Computed values

r2SCAN+rVV10 predicts that Sc3Tl2InS6 (C2/m) has a formation energy of -1.64 eV per atom.
PET-MAD-S 1.6 (machine-learned potential) predicts that AlIn4N4Sb (R3m) has a formation energy of -0.26 eV per atom.
HSE06 predicts that GePtS2Se2 (Imm2) (remark: doubtful: it includes the strain energy of another functional's geometry) has a formation energy of -0.38 eV per atom.
PBEsol gives Zn2Hg3CdSe6 (P1) a formation energy of -0.41 eV per atom.
PBEsol gives Pt3Ag3Y2P2 (Fmm2) a formation energy of -0.65 eV per atom.
PBEsol gives In2HgTeSe3 (Cm) a formation energy of -0.39 eV per atom.
HSE06 gives SnAu2Sc (P4/mmm) a formation energy of -0.53 eV per atom.
r2SCAN gives Rb2K2SeTe (R3m) a formation energy of -1.23 eV per atom.
LDA predicts that ordered Ga0.5Al0.5P (P21/m) has a formation energy of -0.31 eV per atom.
r2SCAN gives B4P2AsSb (P-4m2) a formation energy of -0.10 eV per atom.
r2SCAN+D3(BJ) gives Cu4Zr3Si2 (P-62m) a formation energy of -0.58 eV per atom.
rSCAN gives GaInZnTe2Se2 (C2) (remark: doubtful: it includes the strain energy of another functional's geometry) a formation energy of -0.60 eV per atom.
PET-MAD-S 1.6 (machine-learned potential) gives Nb2Cu4TlKS8 (Pm) a formation energy of -0.90 eV per atom.
OFR2 predicts that Al2NbTi (P4/mmm) has a formation energy of -0.41 eV per atom.
r2SCAN predicts that In3CrNb2Hf6 (Cmmm) has a formation energy of -0.12 eV per atom.
HSE06 gives Cd4CsP2As (P4/mmm) a formation energy of -0.26 eV per atom.
PET-MAD-S 1.6 (machine-learned potential) predicts that Al2Ag2MgBa (P-3m1) has a formation energy of -0.25 eV per atom.
HSE06+D3(BJ) predicts that TaRbOIBr3 (P1) has a formation energy of -1.77 eV per atom.
PBEsol gives Pb2SnCGe2 (I-4m2) a formation energy of 0.71 eV per atom.
rVV10 gives Ba2SCl2 (P-3m1) a formation energy of -2.58 eV per atom.
SevenNet-l3i5 (machine-learned potential) gives ZnSiS3 (R-3) a formation energy of -0.51 eV per atom.
HSE06 predicts that GaIn5Pd2Ir4 (I4/mmm) has a formation energy of -0.43 eV per atom.
HSE06 gives Ga3InGe4O14 (R-3m) a formation energy of -1.59 eV per atom.
MS-PBEl gives VCaO3 (R-3c) (remark: doubtful: it includes the strain energy of another functional's geometry) a formation energy of -2.70 eV per atom.